1. Pt3NiAl4 (R3): r²SCAN (remark: doubtful) density of states within about 0.4 eV of the Fermi level 0.184 states/eV per atom